Calculated properties

crystal; system; theory; remark; ΔΔE_ads vs. clean surface (positive = weaker binding) [eV]
Ni(dmap)2 adsorbed on Ni/Si-terminated NiSi(111) precovered with 2.6 N(CH3)2 per nm²; 1.54 nm² cell, dmap: 1-dimethylamino-2-propoxide; rev-vdW-DF2; "this method missed its lab check on clean surfaces; the layer rearranges into a higher form than its reference, and a lower one may exist; an adsorbed state may be short-lived"; 2.13
Ir(C2H4)Cp adsorbed on Ir(211) precovered with 4.4 CO per nm²; slab cell with a surface area of 1.82 nm²; rev-vdW-DF2; "this method missed its lab check on clean surfaces; the clean surface's cell may differ in width"; 0.44
BH2 adsorbate on Rh(111) with a preadsorbed Me-amd density of 2.5 nm⁻²; 1.57 nm² cell, Me-amd: N,N'-dimethylacetamidinate; rev-vdW-DF2; "this method missed its lab check on clean surfaces; the clean surface's cell may differ in width"; -0.01
TiI4 adsorbed on Al-terminated γ-TiAl(110) precovered with 8.8 CH3 per nm²; slab cell with a surface area of 1.37 nm²; optB88-vdW//rev-vdW-DF2; "the same calculation in rev-vdW-DF2 missed its lab check on clean surfaces; the surface itself rearranges; the layer rearranges into a lower form than its reference; the layer has a lower arrangement that the search missed; the search may have missed a lower arrangement of the layer; may include a further rebuilding of the surface; the layer is metastable; it binds differently on the clean surface"; 0.20
SiH3SiHSiH3 adsorbed on the PF3-precovered Si-terminated Mo3Si(110) surface (3.7 PF3/nm²); slab cell with a surface area of 1.35 nm²; RPBE//rev-vdW-DF2; "the same calculation in rev-vdW-DF2 missed its lab check on clean surfaces; the layer rearranges into a higher form than its reference, and a lower one may exist; an adsorbate has partly split"; 1.54
NH2 adsorbate on Ru(0001) with a preadsorbed Me-amd density of 3.1 nm⁻²; 1.59 nm² cell, Me-amd: N,N'-dimethylacetamidinate; r2SCAN+rVV10//rev-vdW-DF2; "the same calculation in rev-vdW-DF2 missed its lab check on clean surfaces; the clean surface's cell may differ in width"; 0.31
SiH3SiH2SiH2 adsorbed on Ni-terminated δ-Ni2Si(100) (axes b < a < c) precovered with 22.9 Ni per nm²; slab cell with a surface area of 1.05 nm²; optB88-vdW//rev-vdW-DF2; "the same calculation in rev-vdW-DF2 missed its lab check on clean surfaces; an adsorbate has partly split"; 0.68
SiH3SiHSiH3 on Co/Si-terminated CoSi(100) at an EtCp precoverage of 1.9 per nm²; slab cell with a surface area of 1.56 nm²; rev-vdW-DF2; "this method missed its lab check on clean surfaces; the clean surface's cell may differ in width"; 0.58
SiHI2* on Si-terminated RhSi(011) (MnP prototype, b < a < c) at a preadsorbed I coverage of 8.2 nm⁻²; slab cell with a surface area of 1.58 nm²; r2SCAN+rVV10//rev-vdW-DF2; "the same calculation in rev-vdW-DF2 missed its lab check on clean surfaces; the layer rearranges into a higher form than its reference, and a lower one may exist; an adsorbed state may be short-lived"; 3.15
atomic H adsorbed on Al-terminated θ-CuAl2(001) precovered with 3.8 (Cp) per nm²; slab cell with a surface area of 1.83 nm²; rev-vdW-DF2; "this method missed its lab check on clean surfaces; the surface itself rearranges; the search may have missed a lower arrangement of the layer; the clean surface's cell may differ in width"; -0.14
Ni(dmap)2 adsorbed on Al/Ni-terminated NiAl(110) precovered with 21.9 Ni per nm²; 1.64 nm² cell, dmap: 1-dimethylamino-2-propoxide; r2SCAN+rVV10//rev-vdW-DF2; "the same calculation in rev-vdW-DF2 missed its lab check on clean surfaces; may include the slab's own magnetism; it binds differently on the clean surface"; -1.16
SiH3Cl adsorbed on Si-terminated CoSi2(111) precovered with 1.3 iPr-amd per nm²; 1.49 nm² cell, iPr-amd: N,N'-diisopropylacetamidinate; r2SCAN+rVV10//rev-vdW-DF2; "the same calculation in rev-vdW-DF2 missed its lab check on clean surfaces; the clean surface's cell may differ in width"; -0.10
Al(CH3)3 adsorbed on Al/Ir-terminated IrAl(110) precovered with 7.8 CH3 per nm²; 1.02 nm² cell; RPBE//rev-vdW-DF2; "the same calculation in rev-vdW-DF2 missed its lab check on clean surfaces; an adsorbed state may be short-lived; a bond is so stretched that an adsorbate may be little more than its pieces; it binds differently on the clean surface"; 0.96
HF on TaSi2(10-12) with Si termination and an F precoverage of 19.6 per nm²; slab cell with a surface area of 1.53 nm²; rev-vdW-DF2; "this method missed its lab check on clean surfaces; the surface itself rearranges; the layer rearranges into a lower form than its reference; the layer has a lower arrangement that the search missed; may include a further rebuilding of the surface; it binds differently on the clean surface"; -0.37
Ti(N(CH3)2)3Cp adsorbed on Si-terminated C54-TiSi2(111) precovered with 17.6 Ti per nm²; 1.82 nm² cell; r2SCAN+rVV10//rev-vdW-DF2; "the same calculation in rev-vdW-DF2 missed its lab check on clean surfaces; it binds differently on the clean surface"; -2.42
NH2NH on acac-precovered Mo(110) (2.3 acac/nm²); 1.75 nm² cell, acac: acetylacetonate; optB88-vdW//rev-vdW-DF2; "the same calculation in rev-vdW-DF2 missed its lab check on clean surfaces; the layer has a lower arrangement that the search missed; the clean surface's cell may differ in width"; 0.50
TaI5 adsorbed on the CH3-precovered Al-terminated Al3Ta(110) surface (7.2 CH3/nm²); slab cell with a surface area of 1.4 nm²; r2SCAN+rVV10//rev-vdW-DF2; "the same calculation in rev-vdW-DF2 missed its lab check on clean surfaces; an adsorbed state may be short-lived; the layer has a lower arrangement that the search missed; it binds differently on the clean surface"; 2.17
Ru(tmm)(CO)3 adsorbed on Al-terminated RuAl(100) precovered with 1.9 tmm per nm²; 1.61 nm² cell, tmm: trimethylenemethane; RPBE//rev-vdW-DF2; "the same calculation in rev-vdW-DF2 missed its lab check on clean surfaces; it binds differently on the clean surface"; 0.87